Simulation summary

a-HfO₂ with a surface OH coverage of 6.7 per nm², reaction O-H* + InCp → O-In* + CpH (InCp = (cyclopentadienyl)indium) at a full inhibitor layer of (dimethylamino)trimethylsilane (bound by SiMe3(NMe2) + H* → SiC3H9* + C2H7N; 2.5 per nm²), 10 Pa gas pressure, 1.19 nm² cell
functional: transition-state theory on r²SCAN+rVV10
remark: not checked against measurements; one patch of a glass that a learned potential made; with estimated vibrations
lg(r_net / s⁻¹) per site, competing pathways excluded, T = 150 °C: -5.7
lg(r_net / s⁻¹) per site, competing pathways excluded, T = 250 °C: -4.5
lg(r_net / s⁻¹) per site, competing pathways excluded, T = 350 °C: -3.7